DFT results

BiSbTe3 (P2/m), sheet, 1L nanosheet | PBE+D3(BJ) (remark: doubtful) | energy of cleavage: 0.41 J/m²